Computed values

We ran r2SCAN+rVV10 on monoclinic BaSi3P2S4 in C2 and found that its atomic volume is 23 Å³ per atom. When triclinic K4ZnFe2GeO8 in P1 is calculated with r2SCAN, the atomic volume is 15 Å³ per atom. We ran r2SCAN+U on rhombohedral Ni3Cr2O8 in R-3m and found that its ρ is 4.97 g cm⁻³ and its energy relative to competing phases is 90 meV/atom. We ran r2SCAN+rVV10 on tetragonal NaBa2GdTe4 in I-42d and found that its ΔEf is -1.6 eV atom⁻¹. We ran r2SCAN+U on cubic CsRbNi2F6 in Fm-3m and found that its largest atom-resolved magnetic moment is 1.76 Bohr magnetons, its saturation magnetization is 0.00 T and its energy advantage of parallel spin alignment over the best alternative arrangement is -56 meV per magnetic atom. When orthorhombic BaYCuSe3 in Cmcm is calculated with r2SCAN+rVV10, the ΔEf is -1.9 eV atom⁻¹. We ran HSE06 on cinnabar (HgS) and found that its computed minimum direct band gap is 2.26 eV. When it is measured, the band gap is 2.1 eV (red form). When K5Mn6Sb4As2 in I4/mmm is calculated with PBE, the largest atom-resolved magnetic moment is 3.77 Bohr magnetons, the saturation magnetization is 0.00 T, the magnitude of the spin polarisation P at the Fermi energy is 0.0 % and the energy advantage of parallel spin alignment over the best alternative arrangement is -331 meV per magnetic atom.